DFT results

Crystal, Symmetry, System, Theory, Remark, Result
Mn₄AuC₂As, "P6̄m2, No. 187", -, HSE06, -, electronic DOS in a window of about ±0.2 eV centered on the Fermi energy 0.364 states/eV per atom; DOS spin polarization near E_F -13.93 %; maximum atom-resolved spin moment 3.181 Bohr magnetons
ordered Mg₀.₂₅Zn₀.₇₅Te, "P3m1, No. 156", "(112̄0) facet, 6.5 Å thick layer", HSE06, -, surface energy σ 0.26 J/m²
Ni₃In, "I4/mmm, No. 139", "(100) facet, 7.5 Å thick layer", r²SCAN, -, electronic DOS in a window of about ±0.2 eV centered on the Fermi energy 1.297 states/eV per atom
Ir₇Rh, "Fm3̄m, No. 225", "neutral Va_Rh, calculated in a cell of 32 atoms", PBEsol, -, electronic DOS in a window of about ±0.4 eV centered on the Fermi energy 1.041 states/eV per atom
Sb₂Te₂O₇, "C2/m, No. 12", -, evGW@r2SCAN, -, calculated energy gap 4.41 eV
BaRh₂Sb, "R3̄m, No. 166", "(112̄0) facet, 4.5 Å thick layer", PBEsol, -, electronic DOS in a window of about ±0.2 eV centered on the Fermi energy 0.967 states/eV per atom
Ca4YIn5, P4/mmm, "(110) surface, 5.4 Å film", r²SCAN, -, electronic DOS in a window of about ±0.2 eV centered on the Fermi energy 0.790 states/eV per atom
Y₄SiSb₂, "I4̄2d, No. 122", "Lu_Y, on 1 of 16 sublattice sites", r²SCAN, -, energy of substitution 0.32 eV
Sr₂Zn₄GaSn₃, "P4̄m2, No. 115", -, PBEsol, -, electronic DOS in a window of about ±0.4 eV centered on the Fermi energy 0.276 states/eV per atom
MgCdS2, P3m1, "neutral Mg vacancy (site 1 of 3), 48-atom cell", r²SCAN, -, calculated largest energy gap near the Fermi level 1.943 eV; calculated HOMO-LUMO energy gap ΔE_HL 0.170 eV
VSn₂TaTe₇Se, "Pm, No. 6", -, rev-vdW-DF2, -, electronic DOS in a window of about ±0.4 eV centered on the Fermi energy 0.546 states/eV per atom; formation energy referenced to the P2/m phases of VSn₂TaSe₈ and VSn₂TaTe₈ 3.435 meV per atom
BaAg₂GaSn, "P4/nmm, No. 129", "(100) facet, 4.7 Å thick layer", HSE06, -, electronic DOS in a window of about ±0.2 eV centered on the Fermi energy 0.406 states/eV per atom
TiCo₂Al, -, "(100) thin film, roughly 9 angstroms thick, using the ordered phase's crystallographic axes, outermost aluminum atoms replaced by gallium", vdW-DF-C09, "doubtful: the cells may be in different spin or electronic states, so their differences needn't come from the stated change", WF 3.95 eV
CsLaIn₂Br₆, "R3, No. 146", "neutral Va_Br (2-fold site), calculated in a cell of 30 atoms", HSE06, -, calculated largest energy gap near the Fermi level 1.870 eV; calculated HOMO-LUMO energy gap ΔE_HL 0.964 eV; total spin moment per cell 1 Bohr magnetons; maximum atom-resolved spin moment 0.157 Bohr magnetons
CsNa₂TaS₄, "I4̄2m, No. 121", -, HSE06, -, calculated largest energy gap near the Fermi level 3.569 eV; calculated HOMO-LUMO energy gap ΔE_HL 3.569 eV
TaNi2Ga, Fm-3m, "(110) surface, 10.4 Å film", r²SCAN, -, surface energy σ 2.11 J/m²
MnS₂, "P6₃mc, No. 186", "2D slab, 1-layer-thick film", r2SCAN+rVV10, -, magnetic moment per atom 1.00 Bohr magnetons per atom
FrNiBr₃, "P6₃/mmc, No. 194", -, EV93, -, maximum atom-resolved spin moment 1.449 Bohr magnetons
Fr₂PdBr₆, "Fm3̄m, No. 225", "(111) facet, 6.2 Å thick layer", HSE06, -, electron affinity 4.64 eV
Ru2CoNi, P-6m2, "neutral Ni-on-Ru antisite, 36-atom cell, from the pure elements", PBEsol, -, defect formation energy -0.11 eV
RbAgO₂, "Cmcm, No. 63", "(100) facet, 4.6 Å thick layer", HSE06, -, electron affinity 1.59 eV
Li₂HgBr₄, "P4̄2m, No. 111", "Sb_Hg, on 1 of 4 sublattice sites", rev-vdW-DF2, -, total spin moment per cell 0.997 Bohr magnetons; maximum atom-resolved spin moment 0.284 Bohr magnetons
MgMnF₄, "C2/c, No. 15", "(001) facet, 7.3 Å thick layer", r²SCAN, -, calculated energy gap 3.39 eV
Ba₂FeGe₂O₇, "P4̄2₁m, No. 113", "Al_Ge, on 1 of 8 sublattice sites", r²SCAN, -, unit cell dimension a 8.435 Å; c-axis lattice parameter 5.521 Å; mean dopant–neighbour distance over the 4 closest atoms 1.766 Å; change in cell volume per atom -1.068 %
KFeAs, "P4/nmm, No. 129", -, MACE-MPA-0 (machine-learned potential), -, lowest Γ-point phonon frequency excluding acoustic modes (imaginary reported as negative) 77.39 1/cm
Cd₄AsSe₂I, "I4̄2m, No. 121", "neutral Va_Cd, calculated in a cell of 32 atoms", PBEsol, -, calculated largest energy gap near the Fermi level 0.427 eV; calculated HOMO-LUMO energy gap ΔE_HL 0.000 eV
akimotoite (MgSiO₃), "R3̄, No. 148", "Y_Mg, on 1 of 8 sublattice sites", PBEsol+SOC, -, total spin moment per cell 0.925 Bohr magnetons; maximum atom-resolved spin moment 0.499 Bohr magnetons; largest single-atom μ_orb (magnitude) 0.073 Bohr magnetons
ScZr₂Zn₅, "I4/mmm, No. 139", -, PBEsol, -, C33 127.6 GPa; C44 74.14 GPa; isotropic Poisson ratio (VRH) 0.320; polycrystalline longitudinal sound velocity 4.801 km/s; v_t (polycrystal) 2.470 km/s; Debye temperature from elastic wave velocities 322.8 K
In₃SeF₇, -, "Br_F (site 1 of 3) in a sheet, on 1 of 21 sublattice sites", PBEsol, doubtful, IP 7.57 eV
Ce₂S₃, -, "(001) thin film, around 8 Å in thickness", PBEsol+SOC, -, magnetic moment per atom 0.37 Bohr magnetons per atom
Y2GeCl2, R-3m, "sheet, 1 layer", HSE06+D3, -, electron affinity 3.89 eV
wurtzite-stannite Cu₂HgSiSe₄, -, "Fe_Hg, on 1 of 4 sublattice sites", HSE06, -, calculated largest energy gap near the Fermi level 1.243 eV; calculated HOMO-LUMO energy gap ΔE_HL 1.243 eV; total spin moment per cell 4 Bohr magnetons; maximum atom-resolved spin moment 3.593 Bohr magnetons